Calculated properties

crystal, space group, functional, static Kurtz–Perry coefficient dKP [pm/V], static SHG coefficient d for parallel polarizations in the optimal direction [pm/V]
Li2TaVO6, R3, "r2SCAN, static, by perturbation theory", 16.63, 27.30